Relaxed structures from a DFT study of Hf on Si's site next to P on Si's site in Si3N4 (P63/m)

They can include metastable forms and reference structures, such as a clean host or a free molecule. Learned potentials proposed many of the starting structures, and made any amorphous part.

A periodic cell (HfN96PSi70, charge +1), relaxed in HSE06:
168
Lattice="0 -13.1593 0 11.3963 -6.5797 0 -3.7988 6.5797 11.6104" pbc="T T T"
Si 6.2 -7.697 0.623
N 8.617 -15.324 0.733
Si 5.392 -14.678 0.729
Si 10.026 -14.327 0.738
N 5.239 -12.945 0.74
N 1.372 -11.194 0.723
Si -0.219 -10.51 0.726
Si 7.404 -10.463 0.745
N -0.006 -8.795 0.726
N 4.821 -8.757 0.712
Si 1.58 -8.11 0.716
Si 9.199 -8.086 0.718
N 1.408 -6.384 0.722
N 9.002 -6.371 0.714
N 5.165 -4.505 0.672
Si 3.565 -3.871 0.706
N 1.037 -2.187 0.712
N 3.792 -2.162 0.727
Si 2.415 -1.137 0.717
N 8.973 -11.183 0.753
N 7.589 -8.747 0.756
N 6.194 -6.63 1.93
Si 6.001 -4.953 2.111
N 10.374 -17.614 2.185
Si 7.823 -15.802 2.187
N 6.226 -15.13 2.182
N 2.388 -13.364 2.174
N 10.021 -13.383 2.186
Si 5.174 -12.023 2.192
Si 9.836 -11.678 2.163
Si 2.213 -11.644 2.168
N 3.813 -10.98 2.155
Si 3.984 -9.261 2.158
N 2.408 -8.563 2.164
N 10.079 -8.532 2.153
Si 1.396 -5.445 2.177
Si 8.941 -5.436 2.166
N 0.008 -4.402 2.189
N 2.786 -4.408 2.17
N 7.609 -4.347 2.186
Si 0.25 -2.691 2.162
N 6.639 -11.008 2.261
N 8.622 -15.301 3.636
Si 5.389 -14.696 3.631
Si 10.041 -14.322 3.641
N 5.209 -12.969 3.63
N 8.949 -11.322 3.637
N 1.388 -11.185 3.619
P 7.473 -10.598 3.633
Si -0.209 -10.509 3.622
N 7.802 -9.034 3.627
N 0.004 -8.796 3.631
N 4.728 -8.803 3.629
Si 9.292 -8.158 3.625
Si 1.594 -8.12 3.63
Hf 6.336 -7.626 3.629
N 8.844 -6.454 3.625
N 1.427 -6.391 3.631
N 5.183 -4.623 3.631
Si 3.588 -3.919 3.631
N 1.039 -2.196 3.622
N 3.803 -2.204 3.627
Si 2.428 -1.159 3.617
N 6.64 -11.007 5.005
Si 5.175 -12.023 5.067
Si 2.213 -11.643 5.07
N 3.813 -10.98 5.096
Si 3.984 -9.261 5.1
N 2.409 -8.562 5.096
N -1.375 -6.804 5.097
Si 1.396 -5.446 5.086
Si 8.941 -5.435 5.085
Si -1.561 -5.099 5.111
N 0.007 -4.403 5.068
N 2.785 -4.408 5.092
N 7.609 -4.346 5.079
Si 0.249 -2.693 5.082
Si 7.824 -2.641 5.084
N -1.318 -1.954 5.096
N 6.225 -1.972 5.081
N 2.387 -0.205 5.058
N -1.023 2.126 5.058
Si 6.001 -4.952 5.151
N 6.193 -6.63 5.328
N 8.616 -15.32 6.539
N 5.24 -12.945 6.519
N 1.372 -11.19 6.511
N 8.973 -11.187 6.523
Si -0.22 -10.508 6.517
Si 7.405 -10.465 6.523
N -0.004 -8.793 6.535
N 4.822 -8.758 6.547
N 7.589 -8.748 6.5
Si 1.582 -8.109 6.546
Si 9.198 -8.087 6.531
Si -1.368 -7.745 6.549
N 1.408 -6.383 6.543
N 9.001 -6.372 6.535
N 1.037 -2.191 6.53
N 3.791 -2.163 6.527
Si 5.392 -1.518 6.533
Si 2.413 -1.139 6.511
Si 6.2 -7.698 6.634
N 5.164 -4.506 6.591
Si 3.564 -3.871 6.556
N 2.38 -0.191 7.947
Si 5.179 -11.999 7.973
N 3.798 -10.965 7.981
N 6.58 -10.971 7.956
Si 4.008 -9.252 7.999
N 2.425 -8.548 7.994
N -1.406 -6.78 7.986
Si 1.377 -5.428 7.992
Si -1.592 -5.061 7.988
Si 5.993 -5.036 8.018
N -0.006 -4.39 7.973
N 2.767 -4.393 8.004
N 7.591 -4.382 7.99
Si 0.209 -2.679 7.974
Si 7.806 -2.667 7.985
N -1.377 -1.972 7.976
N 6.225 -1.958 7.984
Si -2.428 1.157 7.987
Si 2.203 1.531 7.965
N -1.027 2.173 7.972
N 6.164 -6.763 8.07
Si 7.38 -10.48 9.427
N -0.004 -8.763 9.436
N 7.591 -8.766 9.431
Si 1.59 -8.095 9.443
Si -1.382 -7.727 9.437
N 1.414 -6.368 9.447
N -2.434 -4.604 9.428
N 1.015 -2.178 9.417
N 3.791 -2.179 9.435
Si -2.212 -1.517 9.429
Si 5.386 -1.511 9.43
Si 2.406 -1.146 9.382
N -2.393 0.205 9.433
N 5.209 0.212 9.421
N 1.365 1.993 9.405
Si -0.221 2.683 9.42
N -2.782 4.41 9.432
N 4.818 -8.761 9.453
Si 6.208 -7.73 9.484
N 5.16 -4.592 9.47
Si 3.577 -3.892 9.455
N 2.364 -0.183 10.799
Si 5.17 -12.002 10.873
N 3.792 -10.964 10.888
N 6.574 -10.989 10.876
Si 4.005 -9.251 10.898
N 2.429 -8.537 10.891
N -1.415 -6.773 10.881
N 6.189 -6.778 10.922
Si 1.38 -5.42 10.896
Si -1.595 -5.053 10.879
Si 6.005 -5.057 10.901
N -0.002 -4.386 10.878
N 2.777 -4.386 10.923
N 7.593 -4.387 10.894
Si 0.208 -2.672 10.871
Si 7.81 -2.674 10.878
N -1.378 -1.974 10.877
N 6.223 -1.967 10.882
Si -2.422 1.152 10.884
Si 2.194 1.544 10.854
N -1.031 2.185 10.872

A periodic cell (HfN96PSi70, charge -1), relaxed in HSE06:
168
Lattice="0 -13.1593 0 11.3963 -6.5797 0 -3.7988 6.5797 11.6104" pbc="T T T"
Si 6.198 -7.69 0.646
N 8.624 -15.309 0.72
Si 5.376 -14.674 0.725
Si 10.062 -14.352 0.717
N 5.175 -12.959 0.714
N 1.369 -11.21 0.721
Si -0.221 -10.527 0.731
N 0.027 -8.82 0.706
N 4.826 -8.751 0.7
Si 1.612 -8.126 0.718
Si 9.184 -8.024 0.748
N 1.435 -6.401 0.712
N 8.956 -6.325 0.713
N 5.153 -4.521 0.671
Si 3.559 -3.882 0.708
N 1.042 -2.206 0.727
N 3.784 -2.176 0.729
Si 2.406 -1.147 0.728
N 8.974 -11.208 0.771
Si 7.392 -10.479 0.761
N 7.59 -8.742 0.798
N 6.194 -6.638 1.957
N 10.122 -8.408 2.133
Si 5.993 -4.96 2.12
N 7.573 -4.293 2.13
N 10.359 -17.609 2.184
Si 7.813 -15.773 2.178
N 6.227 -15.08 2.178
N 2.392 -13.361 2.176
N 10.105 -13.443 2.159
Si 5.145 -12.022 2.168
Si 9.843 -11.749 2.184
Si 2.215 -11.637 2.17
N 6.575 -11.059 2.172
N 3.799 -10.959 2.158
Si 4.064 -9.238 2.199
N 2.454 -8.561 2.17
Si 1.403 -5.464 2.173
Si 8.892 -5.417 2.207
N 0.015 -4.443 2.155
N 2.789 -4.419 2.171
Si 0.235 -2.721 2.191
N 8.619 -15.286 3.637
Si 5.39 -14.667 3.633
Si 10.066 -14.345 3.64
N 5.174 -12.953 3.63
N 8.918 -11.641 3.638
N 1.378 -11.201 3.618
Si 7.436 -10.789 3.633
Si -0.217 -10.528 3.623
N 8.025 -9.204 3.625
P 9.635 -9.06 3.624
N 0.03 -8.821 3.63
N 4.897 -8.778 3.624
Si 1.618 -8.133 3.626
Hf 6.745 -7.609 3.625
N 1.441 -6.406 3.629
N 8.649 -6.326 3.626
N 5.183 -4.588 3.63
Si 3.588 -3.911 3.629
N 1.093 -2.234 3.623
N 3.814 -2.197 3.628
Si 2.439 -1.159 3.62
Si 8.891 -5.418 5.045
Si 5.145 -12.022 5.092
Si 2.215 -11.637 5.067
N 6.576 -11.058 5.094
N 3.8 -10.959 5.089
Si 4.065 -9.237 5.051
N 2.455 -8.56 5.081
N -1.293 -6.865 5.123
Si 1.402 -5.463 5.085
Si -1.554 -5.173 5.091
Si 5.993 -4.96 5.14
N 0.013 -4.444 5.101
N 2.789 -4.419 5.089
N 7.574 -4.293 5.135
Si 0.233 -2.722 5.054
Si 7.813 -2.613 5.096
N 6.226 -1.921 5.091
N -1.275 -1.83 5.116
N 2.391 -0.203 5.062
N -1.039 2.13 5.06
N 6.195 -6.638 5.292
N 5.175 -12.958 6.546
N 1.367 -11.208 6.512
N 8.974 -11.213 6.507
Si -0.224 -10.527 6.512
Si 7.394 -10.481 6.506
N 4.829 -8.751 6.548
N 7.592 -8.744 6.456
Si 1.612 -8.126 6.532
Si 9.184 -8.025 6.503
N 1.436 -6.4 6.546
N 8.954 -6.327 6.539
N 1.042 -2.213 6.518
N 3.783 -2.176 6.53
Si 5.374 -1.514 6.544
Si 2.403 -1.149 6.508
N 8.62 -15.305 6.557
N 0.026 -8.82 6.551
Si -1.335 -7.773 6.568
Si 6.201 -7.69 6.603
N 5.154 -4.521 6.591
Si 3.559 -3.882 6.552
Si 5.176 -11.997 7.98
N 3.796 -10.963 7.98
N 6.583 -10.973 7.967
Si 4.016 -9.252 7.989
N 2.432 -8.556 7.996
N -1.386 -6.789 7.995
Si 1.375 -5.431 7.985
Si -1.593 -5.067 7.974
Si 5.99 -5.035 8.017
N -0.008 -4.391 7.974
N 2.766 -4.397 8.004
N 7.579 -4.364 8.016
Si 0.2 -2.674 7.955
Si 7.798 -2.655 7.996
N -1.382 -1.949 7.954
N 6.216 -1.949 7.995
N 2.37 -0.199 7.95
Si -2.445 1.173 7.986
Si 2.203 1.525 7.963
N -1.033 2.175 7.975
N 6.169 -6.761 8.054
Si 7.383 -10.483 9.426
N -0.006 -8.767 9.442
N 4.819 -8.752 9.446
N 7.596 -8.768 9.415
Si 1.588 -8.096 9.437
Si -1.386 -7.73 9.448
N 1.413 -6.371 9.439
N -2.432 -4.613 9.423
N 1.009 -2.181 9.407
N 3.788 -2.181 9.444
Si -2.208 -1.512 9.416
Si 5.381 -1.502 9.447
Si 2.4 -1.149 9.387
N -2.4 0.209 9.43
N 5.199 0.22 9.431
N 1.361 1.986 9.402
Si -0.224 2.679 9.419
N -2.793 4.419 9.447
Si 6.215 -7.728 9.466
N 5.158 -4.599 9.476
Si 3.576 -3.896 9.455
N 2.362 -0.185 10.805
Si 5.156 -11.983 10.877
N 6.573 -10.985 10.874
N 3.781 -10.947 10.862
Si 4.003 -9.24 10.892
N 2.424 -8.531 10.889
N -1.421 -6.779 10.888
N 6.212 -6.784 10.91
Si 1.378 -5.42 10.889
Si -1.593 -5.058 10.878
Si 6.003 -5.061 10.915
N -0.003 -4.387 10.871
N 2.779 -4.39 10.913
N 7.589 -4.385 10.896
Si 0.214 -2.674 10.869
Si 7.797 -2.667 10.902
N -1.371 -1.979 10.861
N 6.212 -1.944 10.905
Si -2.428 1.149 10.885
Si 2.191 1.543 10.856
N -1.036 2.181 10.869

A periodic cell (HfN96PSi70, charge -3), relaxed in HSE06:
168
Lattice="0 -13.1593 0 11.3963 -6.5797 0 -3.7988 6.5797 11.6104" pbc="T T T"
P 4.614 -7.045 0.519
N 8.587 -15.182 0.683
Si 5.382 -14.662 0.718
Si 10.041 -14.283 0.695
N 5.199 -12.944 0.713
N 8.978 -11.278 0.719
N 1.313 -11.235 0.723
Si 7.426 -10.491 0.722
N 4.695 -8.855 0.739
N -0.043 -8.797 0.697
Si 1.529 -8.126 0.691
Si 9.186 -8.097 0.734
N 1.366 -6.394 0.715
N 9.139 -6.376 0.687
N 5.224 -4.498 0.73
Si 3.605 -3.899 0.73
N 1.026 -2.209 0.716
N 3.794 -2.181 0.729
Si 2.4 -1.174 0.728
Si 11.111 -17.1 0.761
N 7.663 -8.834 0.802
N 3.717 -11.063 2.127
N 10.301 -17.574 2.183
Si 7.841 -15.626 2.173
N 6.22 -15.016 2.178
N 2.338 -13.413 2.187
N 10.062 -13.373 2.17
Si 5.158 -12.006 2.174
Si 2.125 -11.706 2.173
Si 9.834 -11.667 2.17
N 6.56 -10.963 2.185
Si 3.825 -9.366 2.187
N 2.304 -8.596 2.152
N 10.076 -8.53 2.181
N 7.023 -6.318 2.212
Si 8.673 -5.529 2.194
Si 1.39 -5.441 2.167
Si 6.155 -4.898 2.186
N 0.018 -4.394 2.177
N 2.791 -4.416 2.17
N 7.668 -4.101 2.165
Si 0.217 -2.676 2.183
Hf 6.316 -8.122 2.303
N 4.682 -8.833 3.521
Si 5.378 -14.655 3.637
Si 10.053 -14.286 3.645
N 5.178 -12.937 3.635
N 8.989 -11.311 3.63
N 1.333 -11.218 3.632
Si -0.277 -10.52 3.603
N 7.738 -8.876 3.63
Si 1.557 -8.118 3.634
N 1.42 -6.385 3.623
N 5.201 -4.564 3.607
Si 3.622 -3.916 3.62
N 1.035 -2.209 3.646
N 3.798 -2.19 3.632
N 8.593 -15.173 3.657
Si 7.447 -10.522 3.651
N -0.02 -8.792 3.652
Si 9.229 -8.094 3.652
N 9.175 -6.376 3.683
Si 2.41 -1.172 3.651
Si 4.025 -9.226 5.019
Si 5.164 -11.99 5.086
Si 2.198 -11.636 5.077
N 3.783 -10.964 5.085
N 6.593 -11.017 5.084
N 2.407 -8.557 5.076
N -1.333 -6.782 5.113
N 6.213 -6.734 5.134
Si 1.403 -5.432 5.073
Si 8.976 -5.433 5.081
Si -1.565 -5.075 5.093
Si 6.03 -5.118 5.06
N 0.022 -4.396 5.088
N 2.799 -4.408 5.074
N 7.617 -4.358 5.057
Si 0.225 -2.683 5.098
Si 7.809 -2.655 5.067
N -1.338 -1.987 5.113
N 6.222 -1.941 5.082
N 2.374 -0.209 5.096
N -1.039 2.214 5.105
Si 6.214 -7.693 6.444
N 8.606 -15.309 6.535
N 5.188 -12.953 6.534
N 1.366 -11.194 6.535
N 8.97 -11.2 6.529
Si -0.215 -10.482 6.533
Si 7.383 -10.47 6.525
N 4.821 -8.771 6.5
N 7.599 -8.772 6.54
Si 1.598 -8.101 6.527
Si 9.18 -8.1 6.526
Si -1.37 -7.738 6.545
N 1.43 -6.374 6.529
N 5.19 -4.538 6.526
Si 3.605 -3.896 6.529
N 3.789 -2.176 6.543
Si 5.383 -1.517 6.534
N 0.007 -8.77 6.563
N 9.045 -6.373 6.551
N 1.032 -2.186 6.553
Si 2.412 -1.141 6.565
Si 4.023 -9.25 7.948
Si 5.17 -12.006 7.983
N 3.795 -10.967 7.979
N 6.574 -10.992 7.974
N 2.433 -8.545 7.975
N -1.408 -6.785 7.993
N 6.168 -6.787 7.977
Si 1.388 -5.423 7.976
Si -1.6 -5.064 7.983
Si 5.998 -5.071 7.952
N -0.005 -4.398 7.974
N 2.781 -4.394 7.981
N 7.599 -4.39 7.983
Si 0.202 -2.683 7.987
Si 7.797 -2.676 7.977
N -1.379 -1.985 7.981
N 6.214 -1.96 7.99
N 2.356 -0.202 8.023
Si -2.414 1.151 7.985
Si 2.202 1.529 7.992
N -1.017 2.185 7.996
Si 7.37 -10.479 9.426
N -0.006 -8.757 9.442
N 7.579 -8.772 9.4
N 4.807 -8.749 9.417
Si 1.594 -8.103 9.424
Si -1.391 -7.735 9.439
Si 6.208 -7.728 9.4
N 1.416 -6.378 9.422
N -2.452 -4.633 9.426
N 5.169 -4.594 9.423
Si 3.581 -3.887 9.441
Si -2.231 -1.536 9.416
Si 5.368 -1.518 9.447
N -2.365 0.196 9.436
N 5.193 0.206 9.431
N 1.396 2.055 9.427
Si -0.207 2.688 9.438
N -2.785 4.402 9.427
N 0.987 -2.212 9.451
N 3.763 -2.165 9.468
Si 2.351 -1.14 9.515
N 6.236 -6.776 10.844
N -0.034 -4.437 10.849
Si 5.203 -12.018 10.898
N 3.824 -10.962 10.883
N 6.561 -10.954 10.864
Si 4.016 -9.237 10.879
N 2.421 -8.541 10.878
N -1.438 -6.801 10.892
Si 1.377 -5.427 10.873
Si -1.634 -5.08 10.888
Si 6.017 -5.067 10.862
N 2.781 -4.416 10.886
N 7.608 -4.393 10.873
Si 0.142 -2.729 10.872
Si 7.8 -2.681 10.879
N -1.467 -2.082 10.86
N 6.222 -1.991 10.873
N 2.141 -0.154 10.906
Si -2.408 1.145 10.884
Si 2.227 1.568 10.891
N -1.013 2.184 10.89

A periodic cell (HfN96PSi70, charge +1), relaxed in DD-r2SCAN (24.8% exact exchange):
168
Lattice="0 -13.1054 0 11.3496 -6.5527 0 -3.7832 6.5527 11.5686" pbc="T T T"
Si 6.175 -7.671 0.622
N 8.582 -15.265 0.732
Si 5.371 -14.617 0.728
Si 9.986 -14.272 0.738
N 5.219 -12.891 0.739
N 1.37 -11.152 0.722
Si -0.214 -10.47 0.725
Si 7.378 -10.423 0.743
N -0.004 -8.761 0.726
N 4.801 -8.725 0.711
Si 1.575 -8.076 0.715
Si 9.162 -8.052 0.717
N 1.404 -6.358 0.721
N 8.967 -6.345 0.713
N 5.148 -4.49 0.672
Si 3.556 -3.858 0.705
N 1.033 -2.182 0.712
N 3.779 -2.156 0.726
Si 2.405 -1.137 0.717
N 8.941 -11.141 0.752
N 7.56 -8.714 0.755
N 6.17 -6.607 1.923
N 3.799 -10.938 2.149
N 10.038 -8.498 2.148
Si 5.979 -4.938 2.104
N 10.336 -17.543 2.179
Si 7.79 -15.739 2.181
N 6.201 -15.068 2.176
N 2.38 -13.314 2.168
N 9.982 -13.332 2.179
Si 5.157 -11.974 2.186
Si 2.206 -11.601 2.162
Si 9.799 -11.635 2.157
Si 3.967 -9.226 2.152
N 2.399 -8.53 2.158
Si 1.395 -5.423 2.171
Si 8.908 -5.413 2.16
N 0.01 -4.386 2.183
N 2.779 -4.391 2.163
N 7.58 -4.331 2.18
Si 0.249 -2.682 2.156
N 6.615 -10.963 2.254
N 8.587 -15.242 3.624
Si 5.369 -14.634 3.62
Si 10 -14.268 3.629
N 5.189 -12.915 3.618
N 8.916 -11.277 3.625
N 1.386 -11.143 3.607
P 7.446 -10.556 3.622
Si -0.203 -10.469 3.611
N 7.773 -8.999 3.616
N 0.006 -8.762 3.62
N 4.709 -8.773 3.618
Si 1.589 -8.086 3.619
Si 9.255 -8.124 3.613
Hf 6.31 -7.598 3.618
N 1.423 -6.365 3.62
N 8.809 -6.427 3.614
N 5.166 -4.609 3.62
Si 3.578 -3.906 3.619
N 1.035 -2.191 3.611
N 3.79 -2.197 3.616
Si 2.419 -1.159 3.606
N 6.616 -10.963 4.989
N 2.38 -0.209 5.042
N -1.015 2.116 5.042
Si 5.157 -11.973 5.051
Si 2.206 -11.601 5.053
N 3.799 -10.938 5.08
Si 3.968 -9.226 5.084
N 2.4 -8.529 5.08
N -1.367 -6.78 5.08
Si 1.394 -5.423 5.069
Si 8.908 -5.413 5.068
Si -1.552 -5.083 5.094
Si 5.98 -4.937 5.135
N 0.009 -4.387 5.052
N 2.779 -4.391 5.076
N 7.58 -4.33 5.063
Si 0.248 -2.683 5.065
Si 7.791 -2.632 5.067
N 6.2 -1.963 5.065
N -1.312 -1.946 5.079
N 6.169 -6.607 5.313
N 8.581 -15.26 6.517
N 5.22 -12.891 6.498
N 1.37 -11.148 6.489
N 8.941 -11.145 6.501
Si -0.214 -10.467 6.495
Si 7.379 -10.425 6.502
N -0.002 -8.759 6.513
N 4.803 -8.727 6.525
N 7.56 -8.715 6.478
Si 1.577 -8.076 6.523
Si 9.161 -8.053 6.509
Si -1.362 -7.717 6.527
N 1.405 -6.356 6.521
N 8.965 -6.346 6.513
Si 3.555 -3.858 6.534
N 1.033 -2.186 6.509
N 3.778 -2.157 6.505
Si 5.371 -1.511 6.512
Si 2.403 -1.139 6.489
Si 6.175 -7.671 6.612
N 5.147 -4.491 6.569
Si 5.162 -11.95 7.946
N 6.557 -10.926 7.929
N -0.004 -4.374 7.946
Si 0.208 -2.67 7.947
N -1.372 -1.965 7.949
N 2.372 -0.195 7.921
Si 2.197 1.52 7.938
N -1.019 2.163 7.945
N 3.784 -10.923 7.954
Si 3.991 -9.216 7.972
N 2.415 -8.514 7.967
N -1.398 -6.757 7.959
N 6.14 -6.74 8.042
Si 1.375 -5.405 7.965
Si -1.583 -5.045 7.961
Si 5.972 -5.02 7.991
N 2.76 -4.375 7.977
N 7.562 -4.366 7.963
Si 7.773 -2.658 7.958
N 6.2 -1.951 7.957
Si -2.414 1.152 7.96
Si 2.397 -1.145 9.35
Si 7.354 -10.439 9.395
N -0.002 -8.729 9.403
N 4.798 -8.729 9.42
N 7.562 -8.733 9.399
Si 1.585 -8.061 9.41
Si -1.376 -7.7 9.404
N 1.41 -6.342 9.415
N -2.42 -4.589 9.395
N 5.143 -4.576 9.438
Si 3.567 -3.879 9.422
N 1.011 -2.173 9.385
N 3.778 -2.173 9.402
Si -2.202 -1.51 9.397
Si 5.366 -1.505 9.397
N -2.382 0.204 9.401
N 5.19 0.212 9.389
N 1.364 1.981 9.372
Si -0.215 2.669 9.387
N -2.77 4.388 9.4
Si 6.183 -7.703 9.451
Si 5.152 -11.953 10.836
N 6.551 -10.945 10.839
N -1.407 -6.75 10.843
Si -1.585 -5.037 10.841
N 0 -4.37 10.841
Si 0.206 -2.663 10.833
Si 7.777 -2.665 10.841
N -1.372 -1.967 10.839
N 6.197 -1.96 10.844
N 2.356 -0.187 10.762
Si -2.408 1.147 10.846
Si 2.188 1.533 10.816
N -1.023 2.175 10.835
N 3.779 -10.922 10.85
Si 3.988 -9.215 10.86
N 2.419 -8.503 10.854
N 6.166 -6.755 10.884
Si 1.378 -5.397 10.858
Si 5.984 -5.041 10.864
N 2.77 -4.369 10.885
N 7.564 -4.371 10.857

A periodic cell (HfN96PSi70, charge -1), relaxed in DD-r2SCAN (24.8% exact exchange):
168
Lattice="0 -13.1054 0 11.3496 -6.5527 0 -3.7832 6.5527 11.5686" pbc="T T T"
Si 6.171 -7.664 0.644
N 8.588 -15.251 0.716
Si 5.354 -14.614 0.722
Si 10.019 -14.3 0.714
N 5.156 -12.905 0.712
N 1.366 -11.169 0.718
Si -0.217 -10.488 0.728
N 0.027 -8.787 0.703
N 4.805 -8.721 0.695
Si 1.606 -8.094 0.715
Si 9.146 -7.99 0.745
N 1.429 -6.375 0.709
N 8.918 -6.299 0.709
N 5.135 -4.506 0.667
Si 3.548 -3.87 0.705
N 1.036 -2.203 0.725
N 3.77 -2.17 0.726
Si 2.395 -1.149 0.725
N 8.94 -11.167 0.768
Si 7.365 -10.44 0.758
N 7.56 -8.709 0.796
N 6.166 -6.616 1.949
N 3.785 -10.918 2.15
N 10.082 -8.368 2.123
Si 5.97 -4.945 2.112
N 0.015 -4.429 2.147
N 7.543 -4.279 2.122
N 10.32 -17.539 2.175
Si 7.78 -15.712 2.17
N 6.201 -15.019 2.17
N 10.063 -13.395 2.151
N 2.384 -13.313 2.168
Si 5.128 -11.974 2.16
Si 9.805 -11.709 2.176
Si 2.208 -11.596 2.162
N 6.552 -11.014 2.165
Si 4.045 -9.203 2.189
N 2.443 -8.528 2.161
Si 1.4 -5.442 2.164
Si 8.858 -5.397 2.199
N 2.781 -4.402 2.162
Si 0.231 -2.713 2.186
N 8.583 -15.23 3.624
Si 5.368 -14.607 3.62
Si 10.025 -14.294 3.626
N 5.154 -12.9 3.617
N 8.887 -11.594 3.624
N 1.376 -11.16 3.605
Si 7.412 -10.748 3.619
Si -0.212 -10.49 3.609
N 7.997 -9.169 3.612
P 9.599 -9.009 3.611
N 0.031 -8.789 3.616
N 4.874 -8.749 3.611
Si 1.612 -8.101 3.612
Hf 6.714 -7.585 3.611
N 1.435 -6.38 3.615
N 8.616 -6.3 3.612
N 5.165 -4.572 3.616
Si 3.577 -3.898 3.616
N 1.09 -2.23 3.609
N 3.801 -2.191 3.615
Si 2.429 -1.16 3.606
Si 2.208 -11.595 5.048
Si 4.046 -9.203 5.033
Si 8.857 -5.397 5.026
Si 0.229 -2.714 5.032
N 2.383 -0.208 5.044
N -1.032 2.119 5.042
Si 5.128 -11.973 5.073
N 6.553 -11.013 5.074
N 3.785 -10.918 5.07
N 2.444 -8.527 5.062
N -1.287 -6.844 5.104
Si 1.399 -5.441 5.067
Si -1.546 -5.16 5.073
Si 5.97 -4.945 5.121
N 0.013 -4.43 5.083
N 2.781 -4.403 5.07
N 7.543 -4.279 5.115
Si 7.779 -2.605 5.077
N 6.199 -1.915 5.072
N -1.268 -1.816 5.099
N 6.166 -6.616 5.274
N 7.561 -8.711 6.432
N 8.584 -15.248 6.534
N 5.156 -12.905 6.521
N 1.364 -11.166 6.488
N 8.941 -11.171 6.482
Si -0.219 -10.488 6.488
Si 7.367 -10.441 6.482
N 0.027 -8.787 6.527
N 4.808 -8.72 6.525
Si 1.606 -8.094 6.508
Si 9.147 -7.991 6.48
Si -1.331 -7.747 6.544
N 1.43 -6.374 6.522
N 8.916 -6.301 6.516
Si 3.549 -3.87 6.528
N 1.036 -2.209 6.493
N 3.769 -2.17 6.506
Si 5.352 -1.508 6.519
Si 2.391 -1.151 6.484
Si 6.174 -7.664 6.578
N 5.136 -4.506 6.567
N 6.559 -10.93 7.937
Si -1.584 -5.053 7.945
N -0.007 -4.377 7.945
Si 0.197 -2.666 7.925
N -1.378 -1.943 7.925
N 2.361 -0.204 7.921
Si 2.196 1.512 7.934
N -1.026 2.164 7.946
Si 5.157 -11.949 7.95
N 3.781 -10.922 7.951
Si 3.997 -9.217 7.96
N 2.42 -8.523 7.967
N -1.38 -6.767 7.966
N 6.144 -6.739 8.024
Si 1.372 -5.41 7.956
Si 5.967 -5.02 7.988
N 2.757 -4.381 7.975
N 7.548 -4.349 7.987
Si 7.764 -2.647 7.967
N 6.189 -1.943 7.966
Si -2.433 1.168 7.957
Si 7.357 -10.443 9.392
N -0.005 -8.734 9.407
N 4.798 -8.721 9.412
N 7.565 -8.736 9.381
Si 1.581 -8.063 9.403
Si -1.381 -7.704 9.413
Si 6.189 -7.702 9.431
N 1.408 -6.345 9.405
N -2.419 -4.599 9.389
N 5.139 -4.585 9.441
Si 3.565 -3.884 9.421
N 1.004 -2.177 9.372
N 3.774 -2.175 9.41
Si -2.199 -1.506 9.381
Si 5.359 -1.496 9.413
Si 2.389 -1.15 9.353
N -2.39 0.208 9.396
N 5.179 0.219 9.396
N 1.358 1.973 9.368
Si -0.219 2.664 9.385
N -2.783 4.396 9.413
Si 5.137 -11.934 10.837
N 3.766 -10.904 10.822
N 6.549 -10.942 10.834
N 2.412 -8.498 10.85
N -1.414 -6.758 10.849
Si 1.375 -5.399 10.849
Si -1.585 -5.044 10.838
N -0.002 -4.372 10.831
Si 0.211 -2.667 10.828
N -1.366 -1.973 10.821
N 2.353 -0.189 10.766
Si -2.415 1.143 10.845
Si 2.183 1.531 10.816
N -1.029 2.17 10.829
Si 3.984 -9.204 10.852
N 6.187 -6.763 10.87
Si 5.981 -5.046 10.875
N 2.77 -4.373 10.873
N 7.558 -4.37 10.857
Si 7.763 -2.659 10.863
N 6.186 -1.938 10.865
